DFT results

crystal & case & method & remark & solution energy (taking up bixbyite Y2O3 and giving off monoclinic HfO2) [eV per Y] & change on doping in the vacuum-level step (face with the higher vacuum level before doping minus face with the lower vacuum level before doping) [eV] \\
\hline
freestanding (001)-oriented monoclinic Hf$_{0.5}$Zr$_{0.5}$O$_2$ (P21/c) thin film with a thickness of 6 cation layers & Hf and Zr in alternate planes, 2×1 cell, bare, doped with 2 Y for Hf and 1 O vacancy per 53 Å² cell, dopants in the outermost cation layer at the face with the lower vacuum level before doping & r2SCAN+rVV10 & not checked against measurements & -0.226 & 0.70 \\